Calculated properties

When Ge–Si bond oxidation in GeH$_{2}$F-SiH$_{3}$ (SiGe cluster model) by aqueous H$_{2}$O$_{2}$ (extra explicit H2O: 3, etchant: 1 mol/L, path: alternative to lowest found, mechanism: multistep oxidation) is calculated with LC-ωPBE-D3(BJ)/SMD//B3LYP-D4 (remark: this method missed its lab check; ωB97M-V's barriers for Ge and SiGe are far above those from measured etch rates), the Gibbs energy barrier at 25 °C (largest rise from the reactants or any minimum reached first) is 137.8 kJ/mol. We ran DD-r²SCAN on a Pt-on-In substitution in zinc-blende InP (M$_{tot}$ = 3 μ_B at q = 0, M$_{tot}$ = 2 μ_B at q = -1) (remark: the spin is unsure; such values missed their lab check) and found that its relaxation energy (charge 0, from the geometry of charge -1) is 0.21 eV, its Huang Rhys factor (charge 0, from the geometry of charge -1) is 17, its effective phonon energy (charge 0, along the 0/-1 configuration coordinate) is 11 meV, its relaxation energy (charge -1, from the geometry of charge 0) is 0.18 eV, its Huang Rhys factor (charge -1, from the geometry of charge 0) is 15 and its effective phonon energy (charge -1, along the 0/-1 configuration coordinate) is 11 meV. We ran DFT (PBEsol) on W diffusion along the coincidence interface of Cu(111) with β-Si3N4(0001) (matched at 9:1 surface cells, rotated by 0°, Si3N4 strained by -0.3% and -0.3%) (remark: the same calculation in r2SCAN missed its lab check; an idealized interface; may depend on the cell's width) and found that its activation energy in the easiest direction minus the bulk's is -0.29 eV and its activation energy in the easiest direction minus the bulk's, plus the segregation energy is -0.78 eV. We ran r²SCAN ΔSCF on r²SCAN+rVV10 geometries on a Hf atom (bonded to 4 I, and to 2 O of the surface) of intact adsorbed HfI4 on clean m-HfO$_{2}$(-111) (at a coverage of 0.76/nm²) (remark: its lab check passed, but had no case like this; less sure for a transition metal in a compound) and found that its core-level Hf 4f7/2 binding-energy shift (relative to the substrate's own line) is 0.31 eV, its initial-state part of the Hf 4f7/2 shift (relative to the substrate's own line) is 0.73 eV and its final-state (screening) part of the Hf 4f7/2 shift (relative to the substrate's own line) is -0.42 eV. When the gas-phase reaction Hf(tBu)(OMe)3 → Hf(OMe)3 + tBu is calculated with a collision-limit estimate on ωB97M(2)//PBE0-D3(BJ) (remark: not checked against measurements), the log10 of an upper bound on the high-pressure rate constant in s⁻¹ (200 °C) is -10.1, the log10 of an upper bound on the high-pressure rate constant in s⁻¹ (300 °C) is -4.7 and the log10 of an upper bound on the high-pressure rate constant in s⁻¹ (400 °C) is -1.0. We ran harmonic transition-state theory on r²SCAN+rVV10//rev-vdW-DF2 on the reaction Al(CH3)2Cl2* → Al(CH3)2Cl* + Cl* on Al-terminated Ni2Al3(10-11) (remark: the same calculation in rev-vdW-DF2 missed its lab check on barriers) and found that its log10 of the forward rate constant in s⁻¹ (200 °C) is 11.0, its log10 of the forward rate constant in s⁻¹ (300 °C) is 11.2, its log10 of the forward rate constant in s⁻¹ (400 °C) is 11.3 and its log10 of the backward rate constant in s⁻¹ (300 °C, per site at unit coverages) is 9.0. We ran ωB97M-V/SMD//B3LYP-D4 on H$_{3}$O⁺-assisted Si–O bond scission by HF in the hafnium silicate cluster SiF$_{3}$-OHf(OH)$_{3}$ in water (3 extra explicit H2O, [preassociated etchant] = 1 M, associative mechanism) (remark: this method missed its lab check; includes the metal's uptake of water; the metal may hold too few waters; forms with a further bridge, which can be much lower, were left out) and found that its electronic energy of the reactant complex relative to the separated reactants is -155.9 kJ/mol, its electronic energy of the first transition state relative to the separated reactants (Si-F forms) is -147.5 kJ/mol, its electronic energy of the first intermediate relative to the separated reactants (adduct) is -180.1 kJ/mol, its electronic energy of the second transition state relative to the separated reactants (2 H transfers) is -138.7 kJ/mol, its electronic energy of the second intermediate relative to the separated reactants (adduct) is -158.9 kJ/mol and its electronic energy of the third transition state relative to the separated reactants (Si-O forms) is -148.0 kJ/mol. We ran HSE06-D3(BJ) on r²SCAN+rVV10 geometries on one C atom on free-standing graphene with a single C vacancy whose 3 rim atoms are replaced by N (position: landing site) and found that its net spin moment is 1 μB. When the reaction SiH$_{3}$N(CH$_{3}$)$_{2}$* → N(CH$_{3}$)$_{2}$* + SiH$_{3}$* on Ni/Si-terminated NiSi(111) precovered with 1.9 acac per nm² (1.54 nm² cell, acac: acetylacetonate) is calculated with rev-vdW-DF2 (remark: this method missed its lab check on clean surfaces' barriers; an adsorbed state may be short-lived; no saddle, and the path may rise further), the energy of the proposed path's top above the adsorbed reactant is 0.56 eV. When an O atom (bonded to 2 Ga and 1 Zn at 1.88 to 2.01 Å) in Ga-Zn-O in the amorphous phase (Ga:Zn at. ratio 5:1) (quenched structure 3, no defects) is calculated with DFT (r2SCAN) (remark: such values missed their lab check; a learned potential made the glass; the sign means little, as η is near 1), the quadrupole coupling C_Q of ¹⁷O is -3.24 MHz and the field-gradient asymmetry η is 0.92. We ran r²SCAN+rVV10 on the ligand transfer F* + SiCl(CH3)3 → Cl* + SiF(CH3)3, which hands Cl to a top Al atom (originally bonded to 2 O and 2 F) on F-terminated α-Al$_{2}$O$_{3}$(0001) (10.2 F/nm²) (lateral cell area of 1.37 nm²) (remark: this method missed its lab check on barriers; the starting site has a lower form) and found that its activation barrier (from the adsorbed state) is 0.49 eV, its transition-state energy (relative to the separated reactants) is -0.36 eV and its reverse barrier (from the adsorbed products) is 0.73 eV. We ran ωB97M-V/C-PCM//B3LYP-D4 on Si–Ge bond cleavage in SiH(OH)$_{2}$-GeH$_{3}$ (SiGe cluster model) by OH⁻ and N(CH$_{3}$)$_{4}$⁺ in aqueous solution (3 extra explicit H2O, [preassociated etchant] = 1 M, associative mechanism) (remark: this method missed its lab check; ωB97M-V's barriers for Ge and SiGe are far above those from measured etch rates) and found that its Gibbs energy barrier at 25 °C (largest rise from the reactants or any minimum reached first) is 37.9 kJ/mol and its log10 of the Eyring rate per bond in s⁻¹ (25 °C, 1 mol/L of preassociated etchant) is 6.2. We ran rev-vdW-DF2 on AlH(dmap) adsorbed on Ni(111) (dmap: 1-dimethylamino-2-propoxide) (remark: some starts fell apart, so it may be short-lived) and found that its Al-H bond length within the adsorbate is 1.61 Å. We ran DFT (r2SCAN) on P-4m2 GaAlAs$_{2}$ with 3.4×10²⁰ Zn atoms/cm³ occupying 3.12% of the Ga positions (ordered alloy phase, periodic dopants in the neutral charge state, undoped r2SCAN lattice vectors, spin-orbit effects omitted) (remark: the same calculation in HSE06 missed its lab check) and found that its calculated change in the band gap (undoped host with as many holes in jellium) is 0.007 eV, its rise of the absorption edge (undoped host with as many holes in jellium) is 0.173 eV, its optical effective mass (undoped host with as many holes in jellium) is 0.469 m_e and its unscreened plasma energy (undoped host with as many holes in jellium) is 1.00 eV. When a surface Ta atom (bonded to 3 N, and to O and 2 C of the adsorbate; 0.1 Å above the adsorbate-free surface's top heavy atom) beside reacted Mo(CO)6 (split into C5MoO5 (on Ta) and CO (on Ta)) on bare θ-TaN(0001), ending in Ta (at a coverage of 1.12/nm²) is calculated with r²SCAN on r²SCAN+rVV10 geometries (remark: the surface is metastable, as it has a lower form; other products may be lower), the Bader charge of Ta (ground state) is 1.50 e and the Bader charge of Ta (with the core hole, counting its charge) is 0.99 e. We ran DFT (r2SCAN) on a Zn atom (bonded to 5 O; 2.81 Å from the defect) at an O vacancy holding two H (charge +2; as one H on metal and a hydroxyl; the missing O was bonded to 2 Ga and 1 Zn; nearest metals Ga at 1.7 Å, Zn at 2.1 Å, Ga at 2.9 Å, Ga at 3.1 Å and Zn at 3.3 Å) in a-In–Ga–Zn–O with cation ratio In:Ga:Zn = 1:2:1 (remark: such values missed their lab check; a learned potential made the glass; includes a lasting rearrangement of the glass) and found that its quadrupole coupling C_Q of ⁶⁷Zn is -7.3 MHz and its field-gradient asymmetry η is 0.52. When the etch step F(g) → F (on its neighbour Si), with the surface's Si-Si parted (the first reaction of F• near the C-Si back bond of (*Si)CF3; once the site has reacted with 2 F2; C in place of the reacting Si atom) on Si(100)-(2×1) slab fully F-capped at the dimers, one F per dimer atom (lateral cell area of 1.18 nm²) is calculated with rev-vdW-DF2//r²SCAN+rVV10 (remark: not checked against measurements), the reaction energy (from the separated reactants to the product) is -3.64 eV. When a wurtzite Al$_{0.86}$B$_{0.14}$N(0001) capacitor with N-terminated WN(0001) electrodes under short-circuit boundary conditions (8 cation layers thick, ordered alloy with zigzag minority-cation chains, NiAs-type WN strained to match the film, abrupt interfaces, single domain) is calculated with RPBE on r²SCAN+rVV10 geometries (remark: the same calculation in r2SCAN+rVV10 missed its lab check; the electrode is strained by up to 5.5%; an electrode reconstructed; includes any change in the interface's bonding), the change in the electron barrier on polarization switching (pointing away from the electrode minus toward it) is -0.45 eV. We ran PBEsol on r²SCAN geometries on vacancy-mediated migration of Y in Nb$_{2}$N in P-31m (substitutional on the Nb site, paired with V_Nb) (remark: not checked against measurements; activation energies built on it missed their lab check) and found that its migration barrier (within the (001) plane) is 3.44 eV, its upper bound on the migration barrier (in all three dimensions) is 3.67 eV and its top of the highest hop in which the guest moves (above the lowest guest-vacancy pair) is 2.08 eV. We ran r²SCAN ΔSCF on r²SCAN+rVV10 geometries on an N atom (in C2H7NSi; bonded to 2 C and Si, and to Ir of the surface) of reacted SiH3(NMe2) (split into C2H7NSi (on Ir and O), H (on Ir) and OH (with O from the slab, with no bond to the surface)) on (2×2)-O_fcc/Ir(111) at θ_O = 0.25 (at a coverage of 0.98/nm²) (remark: not checked against measurements; other products may be lower) and found that its core-level N 1s binding-energy shift (relative to N bonded to 2 C and Si in gaseous SiH3(NMe2), after adding the adsorbate-free surface's work function) is -0.02 eV, its initial-state part of the N 1s shift (relative to N bonded to 2 C and Si in gaseous SiH3(NMe2), after adding the adsorbate-free surface's work function) is 2.96 eV and its final-state (screening) part of the N 1s shift (relative to N bonded to 2 C and Si in gaseous SiH3(NMe2), after adding the adsorbate-free surface's work function) is -2.98 eV. When Si-Si bond cleavage in Si(SiH$_{3}$)(OH)$_{2}$-SiH$_{3}$ (a cluster model of silicon) by OH⁻ in aqueous solution (2 additional explicit H₂O, etchant at 1 mol L⁻¹, associative reaction path) is calculated with LC-ωPBE-D3(BJ)/SMD//B3LYP-D4 (remark: this method missed its lab check; the change with temperature is unreliable), the log10 of the Eyring rate per bond in s⁻¹ (80 °C, 1 mol/L of etchant) is 5.9. We ran r²SCAN+rVV10 on Pt/Al(100), single adatom at a close-packed step and found that its distance to the nearest Al atom (at the step's foot) is 2.40 Å and its magnitude of its Hirshfeld spin moment (at the step's foot) is 0.00 μB. When a S-on-O substitution in ZrHfO$_{4}$ in Pc (polar orthorhombic phase, Hf and Zr in alternate (001) planes, charge -1, spin 1/2, on the O site with 1 Hf and 2 Zr at a mean 2.11 Å, about C1 symmetry, nucleus: O with 2 Zr at 2.01 to 2.28 Å and 1 Hf at 2.07 Å, 2.28 Å from the atom with the most spin) is calculated with r²SCAN on HSE06 geometries (remark: in a test radical the isotropic part was over 25% off the all-electron value), the isotropic ¹⁷O hyperfine coupling a is -7.67 MHz and the axial ¹⁷O hyperfine coupling b (A∥ = a + 2b) is -1.95 MHz. When polar orthorhombic (Pca21) HfO2 with Si on 3.12% of the cation sites and Ce on 3.12% of the cation sites (stress-free, one quasi-random Hf30SiCeO64 cell, single domain, axis 1 the long one and 3 along the polarization as counted from fluorite) is calculated with DFT (r2SCAN) (remark: not checked against measurements), the elastic constant C11 is 317 GPa, the elastic constant C22 is 390 GPa, the elastic constant C33 is 396 GPa, the elastic constant C23 is 132 GPa, the elastic constant C13 is 94 GPa and the elastic constant C12 is 118 GPa.